Simulation summary

[HSE06 on r²SCAN geometries] amorphous InGaZnO4 (cooled at 270 K/ps), O atom (bonded to 3 In and 1 Zn; 3.52 Å from the defect) at an O vacancy (charge +2; the missing O was bonded to 2 In and 1 Ga; nearest metals Ga at 2.1 Å, In at 2.4 Å, In at 2.8 Å, Ga at 3.5 Å and In at 3.8 Å) (remark: such values missed their lab check; a learned potential made the glass; includes a lasting rearrangement of the glass): ¹⁷O NMR quadrupolar coupling parameter C_Q = -3.19 MHz